At the r2SCAN+rVV10 level, a surface Y atom (bonded to 5 O, and to C of the adsorbate; 1.3 Å below the adsorbate-free surface's top heavy atom) beside the adsorbed product of the step OH* + aniline → NHPh* + H2O on OH-terminated bixbyite Y2O3(111) with a bridging OH density of 3.1 nm⁻² (θ = 0.52 nm⁻²) (remark: the product may have lower forms) shows a smallest bond length d(Y–O) of 2.16 Å, a maximum bond distance r_max(Y–O) of 2.31 Å and an Y–C(ads) bond length of 2.87 Å.